Simulation summary

r2SCAN run on BaGaSiH (P3m1, #156) finished: formation enthalpy = -0.53 eV per atom
r2SCAN run on CaFePH (P4/nmm, #129) finished: largest atomic magnetic moment = 2.46 μB, Js = 0.00 T, absolute spin polarisation at the Fermi level = 0.0 %, energy gain of the FM state over the most stable alternative spin configuration = -213 meV per magnetic atom